DFT results

La<sub>2</sub>PI<sub>2</sub> (space group P-3m1, No. 164) (r2SCAN-relaxed structure) was studied in r2SCAN with spin–orbit coupling (remark: without dispersion, so weakly bound layers or chains may lie too far apart), where its specific Sharvin conductance, (0001) plane equals 0.0274 ×10¹⁵ S/m², its specific Sharvin conductance, (10-10) plane equals 0.248 ×10¹⁵ S/m², its specific Sharvin conductance, (11-20) plane equals 0.251 ×10¹⁵ S/m² and its specific Sharvin conductance, (10-11) plane equals 0.236 ×10¹⁵ S/m².
gaseous AlCl3(OH2)⁻ (doublet, in loosely held pieces, anion of: aquatrichloroaluminium) was studied in ωB97X-D3(BJ), where its Al-Cl distance (min.) equals 2.164 angstrom and its Al–O separation equals 1.736 angstrom.
Within r2SCAN, amorphous indium gallium oxide (In:Ga = 2:1 in atomic ratio) with interstitial hydrogen (S6 (180-atom structural model)) (remark: a learned potential made the glass; not checked against measurements) is found to have an arithmetic mean of the energies at all O sites, relative to the lowest-energy form found, at charge +1 of 0.83 eV and a SD of the energy over all O sites, q = +1 of 0.34 eV.
Within r2SCAN, Ti solute in tungsten mononitride (WN) (space group Pm-3m, No. 221) (rich limits from the elemental reference phases or the onset of spontaneous vacancy formation, neglecting secondary compound phases) (remark: not checked against measurements; this route is in doubt) is found to have an activation energy for interstitial diffusion at equilibrium under W-rich conditions, referenced to the most stable site of 6.30 eV and an activation energy for interstitial diffusion at equilibrium under N-rich conditions, referenced to the most stable site of 6.30 eV.
Within RPBE ΔSCF on r2SCAN+rVV10 geometries, a surface Ni atom (bonded to 6 Al and 4 Ni, and to Al of the adsorbate; 0.2 Å below the adsorbate-free surface's top heavy atom; one of 2 alike) beside intact adsorbed AlMe3 on clean NiAl(110) slab (surface coverage 1.08 nm⁻²) (remark: its lab check passed, but had no case like this) is found to have a BE(Ni 2p3/2) relative to the Fermi edge with single-line experimental calibration of 852.57 eV and a Ni 2p3/2 binding energy shift relative to the substrate peak of -0.30 eV.
A substitutional Na impurity at the Sb site (NaSb) in antimonselite (antimony(III) selenide) (4c Wyckoff site, 6 Se neighbors, mean distance 2.95 Å) was studied in r2SCAN+rVV10 with HSE06 band edges, where its ZPL energy for hole capture by the -1 charge state equals 0.71 eV, its lattice relaxation energy for hole capture by the -1 charge state equals 0.43 eV, its average phonon energy for hole capture in charge state -1 equals 3 meV, its lower-bound Huang-Rhys factor for capture of a hole by the defect with charge -1 equals 126.7 and its classical hole capture barrier (q = -1) equals 0.05 eV.
The reaction C6H6N* + H* → aniline at a full inhibitor layer of aniline (bound by aniline + OH* → C6H6N* + H2O; 4.5 per nm²) on non-crystalline Al<sub>2</sub>O<sub>3</sub> with 7.2 surface OH groups per square nanometer (supercell area of 1.11 nm²) was studied in transition-state theory on rev-vdW-DF2//r2SCAN+rVV10 (remark: r2SCAN+rVV10 missed its lab check on layers' densities and losses; one patch of a glass that a learned potential made; the slab has a lower form), where its Arrhenius activation energy of the forward reaction at 250 °C equals 0.09 eV, its 250 °C rate constant in the forward direction, as log10(k/s⁻¹) equals 11.8, its log10(k<sub>rev</sub>/s⁻¹) at 250 °C equals 7.7, its E<sub>a</sub> for desorption of the gaseous product (Arrhenius, 250 °C) equals 1.39 eV and its base-10 logarithm of the product desorption rate constant in s⁻¹ at 250 °C equals 5.4.
Within LAK on r2SCAN geometries, a Zn atom (bonded to 4 O; 3.71 Å from the defect) at interstitial H (charge +1; as a hydroxyl; nearest metals Ga at 2.3 Å, Zn at 2.6 Å, Ga at 2.7 Å, Zn at 2.9 Å and Zn at 3.1 Å) in amorphous oxide of Ga and Zn in the atomic ratio 1:5 (remark: such values missed their lab check; a learned potential made the glass) is found to have a ⁶⁷Zn quadrupole coupling C_Q (eQV_zz/h) of 14.7 MHz.
Rh<sub>7</sub>B<sub>3</sub> (space group P6<sub>3</sub>mc, No. 186) (r2SCAN-relaxed structure) was studied in PBEsol + Boltzmann transport with a constant relaxation time (remark: the same calculation in r2SCAN missed its lab check on Hall coefficients for a constant mean free path), where its ordinary R<sub>H</sub> at 295 K (H ∥ a, low-field limit, negative if electron-like) equals -1.10 ×10⁻¹⁰ m³/C, its R<sub>H</sub> (ordinary, B → 0, B ∥ c, T = 295 K, negative if electron-like) equals 3.35 ×10⁻¹⁰ m³/C and its ordinary Hall effect (OHE) coefficient averaged over orientations at 295 K (weak field, negative for electrons) equals 0.380 ×10⁻¹⁰ m³/C.
Within HSE06 on r2SCAN+rVV10 geometries, wz-Al<sub>0.67</sub>Sc<sub>0.33</sub>N with a cation-site La concentration of 16.7% ((0001)-oriented film at +1% biaxial strain, single Al<sub>24</sub>Sc<sub>16</sub>La<sub>8</sub>N<sub>48</sub> special quasirandom structure, lowest unconstrained polarization-switching path found for 48 formula units) (remark: not checked against measurements) is found to have an energy barrier to polarisation reversal, ΔE<sub>b</sub> of 24.7 meV per formula unit.
Within r2SCAN+rVV10, HCl adsorbed on graphite(0001) (0.77 intact molecules per nm²) is found to have a d<sub>min</sub>(H_ads···C_surf), nonbonded of 2.41 angstrom and a largest change in Cl-H bond length on adsorption of 0.007 angstrom.
The band of the Si-H stretch of SiH bonded to three Si (3 modes per cell) at the reacting site after the step Si-H* + MoO2Cl2 → Si-MoO2Cl* + HCl on Si(111), with one H on each top Si atom (1.2 nm² cell) was studied in PBEsol (remark: not checked against measurements; the product may have lower forms; rough, from few k-points), where its in-plane IR intensity per cell (x + y) equals 1.6 km/mol.
Within transition-state theory on optB88-vdW//r2SCAN+rVV10, the reaction AlMe3 → AlMe2* + Me* (AlMe3 = trimethylaluminium) on bare Cu(111) (0.88 nm² cell, gas at 10 Pa) (remark: r2SCAN+rVV10 missed its lab check on sticking probabilities; a lower path may exist; the product can fall back, so it assumes a further step that takes 1 s) is found to have a log10(r<sub>net</sub> / s⁻¹) per site at 150 °C, competing reactions neglected of -4.8, a log10(r<sub>net</sub> / s⁻¹) per site at 250 °C, competing reactions neglected of -6.3, a log10(r<sub>net</sub> / s⁻¹) per site at 350 °C, competing reactions neglected of -7.3 and a log10(r<sub>net</sub> / s⁻¹) per site at 450 °C, competing reactions neglected of -8.0.
Within HSE06 on r2SCAN geometries, an O atom (bonded to 3 In and 1 Zn; 2.49 Å from the defect) at an O vacancy holding one H (charge -1; as H on metal; the missing O was bonded to 4 In; nearest metals In at 1.9 Å, In at 2.1 Å, In at 2.3 Å, In at 2.6 Å and Zn at 3.1 Å) in amorphous oxide of In and Zn in the atomic ratio 1:1 (remark: such values missed their lab check; a learned potential made the glass; it may ionize in a larger cell; metals trap two of the electrons, and in HSE06 such forms are almost never as stable as charge +1) is found to have a ¹⁷O quadrupolar coupling constant C_Q of 2.72 MHz.
Within HSE06 on r2SCAN geometries, an O atom (bonded to 2 In and 2 Ga; 3.70 Å from the defect) at interstitial H (charge -1; as H on metal; nearest metals Ga at 1.8 Å, In at 2.0 Å, In at 2.7 Å, In at 3.1 Å and In at 3.4 Å) in amorphous oxide of In and Ga in the atomic ratio 1:1 (remark: such values missed their lab check; a learned potential made the glass; usually not the lowest form at this charge; includes a lasting rearrangement of the glass) is found to have a ¹⁷O quadrupolar coupling constant C_Q of 2.53 MHz.
Si on Ga's site next to a vacancy of Ga in wurtzite GaN (space group P63mc) (charge 0, spin 1, about C1 symmetry, nucleus: Ga with 4 N at 1.91 to 1.99 Å, 5.15 Å from the atom with the most spin) was studied in HSE06 (remark: the ground state is unsure; the isotropic part lacks core polarization), where its principal value of A(⁶⁹Ga) closest to zero equals -53.9 MHz, its intermediate-magnitude principal value of the ⁶⁹Ga hyperfine tensor equals -55.3 MHz and its largest-magnitude principal value of the ⁶⁹Ga hyperfine tensor equals -55.8 MHz.
Within optB88-vdW//rev-vdW-DF2, PH adsorbed on Si-terminated Mo5Si3(110) (remark: the same calculation in rev-vdW-DF2 missed its lab check; some starts fell apart, so it may be short-lived) is found to have a formation energy w.r.t. PH<sub>3</sub>(g) + H<sub>2</sub>(g) of -1.15 eV.
the aqueous cleavage of the Ge-O bond of GeH3-OH by HCl (3 further explicit waters, etchant at 1 mol/L, its parts already together, associative path) was studied in DLPNO-CCSD(T)/CBS//B3LYP-D4 plus ωB97M-V/SMD solvation (remark: this method missed its lab check), where its Δ‡G at 25 °C (greatest increase from the reactants or any preceding local minimum) equals 32.1 kJ/mol and its log10 of the per-bond transition state theory rate in s⁻¹ at 25 °C with 1 M preformed etchant complex equals 7.2.
Pt<sub>5</sub>AgSi (space group P4/mmm, No. 123) was studied in r2SCAN with spin–orbit coupling (remark: not checked against measurements), where its (ρ₀λ)_a, constant mean free path equals 10.4 ×10⁻¹⁶ Ω m², its ρ₀λ product along c (constant mean free path approximation) equals 14.1 ×10⁻¹⁶ Ω m² and its orientation-averaged ρ₀λ figure of merit in the constant-mean-free-path approximation equals 11.4 ×10⁻¹⁶ Ω m².
the gas-phase dissociation Ga(C5Me5)Me2 → Ga(C5Me5)Me + CH3 was studied in r2SCAN-D4//ωB97X-D3(BJ) (remark: not checked against measurements), where its dissociation energy at 0 K equals 2.79 eV.
Within rev-vdW-DF2, an adlayer of atomic C on Si-terminated PtSi(011) (axes b < a < c) (1.58 nm² cell) (remark: the surface itself rearranges; lies above a mixture of thinner and denser layers in rev-vdW-DF2) is found to have a Φ(θ = 5.7 nm⁻²) of 5.00 eV, a mean Bader partial charge summed over each adsorbate, at 5.7 adsorbates per square nanometer of -1.68 e, a Φ(θ = 6.3 nm⁻²) of 4.77 eV, a mean Bader partial charge summed over each adsorbate, at 6.3 adsorbates per square nanometer of -1.68 e, a Φ(θ = 7.6 nm⁻²) of 4.91 eV and a mean Bader partial charge summed over each adsorbate, at 7.6 adsorbates per square nanometer of -1.66 e.
the reaction SiCl2OCH(CH2N(CH3)2)(CH3)* → SiClOCH(CH2N(CH3)2)(CH3)* + Cl* on Si-terminated NiSi2(111) was studied in harmonic transition-state theory on RPBE//rev-vdW-DF2, where its 200 °C forward rate constant, log10(k/s⁻¹) equals 4.4, its 300 °C forward rate constant, log10(k/s⁻¹) equals 6.0, its 400 °C forward rate constant, log10(k/s⁻¹) equals 7.1 and its log10 k<sub>b</sub> (s⁻¹ per site, unit coverages) at 300 °C equals 7.9.
The Pd interstitial (Pd<sub>i</sub>) in baddeleyite-type hafnium dioxide (in the lowest-lying minimum on its diffusion path) was studied in r2SCAN (remark: not checked against measurements), where its lowest principal elastic dipole moment at charge 0 (positive sign: defect expands the lattice) equals 8.6 eV, its intermediate eigenvalue of the elastic dipole tensor in charge state 0 (positive for lattice expansion) equals 12.7 eV and its largest eigenvalue of the defect force-dipole tensor at charge 0 (positive when the defect expands the lattice) equals 17.3 eV.
a 6-atom Bi cluster on Ru(0001), with a quarter layer of O in hcp hollows (2×2) (lowest form found, unreacted with the surface) was studied in r2SCAN+rVV10 (remark: this method missed its lab check; a larger cell may hold a lower, longer shape; the slab's magnetism may be an artefact), where its energy released per atom when isolated adatoms aggregate into the cluster (positive if exothermic) equals -0.48 eV, its binding energy of one atom to the rest of the adsorbed cluster, relative to an isolated adatom (positive if bound) equals -1.68 eV, its energy released per atom on forming the adsorbed cluster from free gas-phase atoms (positive if exothermic) equals 3.25 eV, its energy cost of dividing into two surface-bound clusters with 4 and 2 atoms equals -1.87 eV and its energy cost of dividing into two surface-bound clusters with 3 and 3 atoms equals -2.68 eV.
the gas-phase dissociation SiF3(SH)⁻ (in loosely held pieces) → SiF3 + SH⁻ was studied in ωB97M-V//ωB97X-D3(BJ) (remark: not checked against measurements), where its dissociation energy at 0 K equals 1.94 eV.
breakdown of CCHCC already adsorbed on iridium (211) into CCHC* and adsorbed C was studied in r2SCAN+rVV10//rev-vdW-DF2 (remark: the same calculation in rev-vdW-DF2 missed its lab check), where its transition-state energy relative to the adsorbed reactant equals 1.54 eV.
Within B2GP-PLYP-D3(BJ)//ωB97X-D3(BJ), the gas-phase dissociative electron attachment e⁻ + B(vinyl)Cl2 → B(vinyl)Cl + Cl⁻ (remark: not checked against measurements) is found to have a reaction threshold energy from thermochemistry at 0 K of 1.63 eV.
gaseous CoBr(CO)2⁺ (quartet, cation of: bromodicarbonylcobalt) was studied in ωB97X-D3(BJ), where its zero-point vibrational energy (ZPVE) equals 0.428 eV, its harmonic wavenumber of the lowest-frequency vibration equals 36 cm⁻¹ and its highest harmonic vibrational frequency equals 2353 cm⁻¹.
Within HSE06, O vacancy decorated with 2 H atoms near the amorphous SiO<sub>2</sub>/amorphous InGaZnO<sub>4</sub> interface (distance from interface 1 into the amorphous InGaZnO<sub>4</sub>: 2.2 Å) (remark: one site in one model; one charge is only metastable; the glass itself may hold the carrier; the passivant doesn't stay bonded at the defect; includes a wider rearrangement of the stack; an unsure charge correction; this method missed its lab check) is found to have a +4/+2 CTL referenced to the VBM of amorphous InGaZnO<sub>4</sub> of 3.00 eV.
Within rev-vdW-DF2//r2SCAN+rVV10, the etch step *AlF + *N + HF(g) + HF(g) → *AlF-F + *N-H + HF(g) (HF splitting its H-F bond over AlF and N, with a second HF as the proton's relay) on AlN(10-10) with all outermost Al and N atoms singly capped by F and H respectively (in-plane cell area of 0.93 nm²) (remark: not checked against measurements) is found to have a co-adsorption energy of the two reactant molecules (negative if bound) of -0.95 eV, a ΣE(isolated products) − ΣE(isolated reactants) of 0.16 eV, a reaction energy before product desorption (relative to isolated reactants) of -0.28 eV and an E<sub>des</sub> of the gaseous product of 0.44 eV.
Within DLPNO-CCSD(T)/CBS//B3LYP-D4 plus ωB97M-V/SMD solvation, the solution-phase reaction H<sub>2</sub>O + Si(OSiH<sub>3</sub>)<sub>3</sub>(NHSiH<sub>3</sub>) → SiH<sub>3</sub>(NH<sub>2</sub>) + Si(OH)(OSiH<sub>3</sub>)<sub>3</sub> (solvent: water) (undissociated species, c = 1 mol/L, pure H2O as implicit solvent only) (remark: checked against only a few measurements) is found to have a G(products) − G(reactants) at 25 °C of -34.4 kJ/mol.
the gas-phase ion-pair formation e⁻ + B(CH2tBu)Cl2 → BCl2⁻ + CH2tBu⁺ (rearranged) + e⁻ was studied in PBE0-D3(BJ)//ωB97X-D3(BJ) (remark: not checked against measurements), where its reaction threshold energy from thermochemistry at 0 K equals 9.50 eV.